DFT results

AlNi2Mg3 (Fd-3m) | r2SCAN meta-GGA | shear modulus 58 GPa | Young's modulus 141 GPa
Sr8Au2Se7 (R-3m), no spin | r2SCAN+rVV10 | density 5.38 g/cm³ | cohesive energy 4.53 eV/atom
Sc3AgLi2S6 (P31m) | r2SCAN meta-GGA | volume 20.1 Å³ per atom
Y4As2Te3 (P-3m1), (0001) surface | r2SCAN+rVV10 | ionization energy 6.20 eV
CsSnTe2 (P-1) | r2SCAN+rVV10, with faces that a learned potential relaxed and DFT didn't | formation energy of a 5 nm particle, from slabs that a learned potential relaxed and DFT didn't -0.623 eV per atom
Zr2PbGeO8 (I-42m) | HSE06 hybrid DFT | calculated least direct gap 2.77 eV | calculated band gap with spin-orbit coupling 2.65 eV
Ga3Ba8 (C2/m) | r2SCAN+rVV10 | density 4.71 g/cm³ | energy above competing phases 4 meV/atom | cohesive energy 2.73 eV/atom | states at Fermi level 0.53 per eV per atom
ditantalum pentoxide (Pmmn) | r2SCAN meta-GGA | density 7.59 g/cm³ | energy above competing phases 13 meV/atom | cohesive energy 7.34 eV/atom; vs expt.: Ta2O5 (phase not stated): cohesive energy 7.16 eV per atom (atomization enthalpy at 298 K, from measured heats, thermochemical cycle); Ta2O5 (rhombic): density 8.2 g/cm³
CaPaBi2 (R-3m) | r2SCAN meta-GGA (remark: the magnetic order is undecided) | largest atomic moment 1.07 μB | magnetisation 0.00 T | lead of parallel spins over the best other order -1 meV per magnetic atom
lime (CaO) | G0W0@r2SCAN, before the exciton | calculated band gap by G0W0, before the exciton 6.45 eV
SnGa2Ta5 (Fmmm) | r2SCAN meta-GGA | formation energy -0.24 eV per atom
ordered BeTe0.25S0.75 (Pmc21), carriers: holes | HSE06 hybrid DFT | hole mass in HSE06, in the lightest direction 0.39 mₑ | hole mass in HSE06, in the heaviest direction 1.37 mₑ | assured density-of-states mass of the holes in HSE06 0.73 mₑ | complexity factor of the holes in HSE06 1.0 | assured complexity factor of the holes in HSE06 1.0 | least vertical distance from the holes' band to the next, near its edge, in HSE06 0.07 eV
alluaudite-type Na3In2P3O12, (110) surface | r2SCAN meta-GGA | surface energy 0.66 J/m²
PrIrTe (F-43m), (110) surface | r2SCAN+rVV10 (remark: 4f levels left out) | ionization energy 3.54 eV
Sc2Pt2O7 (Fd-3m), (110) surface | r2SCAN meta-GGA | ionization energy 5.19 eV
Ni(NO3)2 (P3221) | r2SCAN+U+rVV10 | formation energy -0.51 eV per atom; vs expt.: Ni(NO3)2 (phase not stated): formation enthalpy -101.5 kcal/mol (298 K)